Co₃TlInO₈ [Cm]; OFR2 (remark: doubtful: it includes the strain energy of another functional's geometry); energy of mixing from Co3In2O8 and Co3Tl2O8 in the C2/m structure: 5.145 meV/atom